Computed values

When stannite Cu2MnSnS4 (space group I-42m) is calculated with DFT (r2SCAN), the K_0 is 72 GPa.
When Y2GeBr2 (space group R-3m) is calculated with r2SCAN+rVV10, the K_0 is 30 GPa.
When CeNiSi (space group I41md) is calculated with DFT (r2SCAN), the K_0 is 96 GPa.
We ran r2SCAN+rVV10 on Y2AlTe (space group Cmcm) and found that its K_0 is 67 GPa.